Computed values

r2SCAN+rVV10 with HSE06 band edges run on CuAu (101)/MgSiN2 (010) (β-NaFeO2 structure) stack finished: Schottky barrier to the conduction band = 3.22 eV
r2SCAN with HSE06 band edges run on TiC deposited on Si (110) (remark: this method failed its lab check) finished: Schottky barrier to the conduction band = 0.41 eV, Schottky barrier to the valence band = 0.71 eV
r2SCAN+rVV10 with HSE06 band edges run on film of P63/mmc ScTe (10-10) on P-1 HfZrO4 (110) [baddeleyite (110)] (remark: this method failed a lab check: a barrier's change between two metals on one substrate) finished: Schottky barrier to the conduction band = 0.67 eV, Schottky barrier to the valence band = 4.70 eV
r2SCAN with HSE06 band edges run on PdSb2 deposited on SiGe (100) (remark: this method failed its lab check) finished: Schottky barrier to the conduction band = 0.79 eV, Schottky barrier to the valence band = 0.24 eV
r2SCAN+rVV10 with HSE06 band edges run on W (110)/YF3 (111) (β-YF3 structure) stack finished: Schottky barrier to the conduction band = 3.70 eV
r2SCAN+rVV10 with HSE06 band edges run on Pd (111)/Si2N2O (110) (sinoite structure) stack finished: Schottky barrier to the conduction band = 4.50 eV
r2SCAN with HSE06 band edges run on Hf3Si2 deposited on Si (111), with S segregation (remark: this method failed its lab check) finished: Schottky barrier to the conduction band = 0.34 eV, Schottky barrier to the valence band = 0.78 eV
r2SCAN+rVV10 with HSE06 band edges run on film of Fddd TiGe2 (010) on Fm-3m KCl (110) (remark: this method failed a lab check: a barrier's change between two metals on one substrate) finished: Schottky barrier to the conduction band = 2.02 eV, Schottky barrier to the valence band = 4.57 eV